Calculated properties

RhTaO4 (I41md)
functional: DFT-r2SCAN
total magnetic moment per atom: 0.00 Bohr magnetons per atom

sodium thorium sulfide NaTh2S6 (Pmm2)
functional: r2SCAN+rVV10
total magnetic moment per atom: 0.00 Bohr magnetons per atom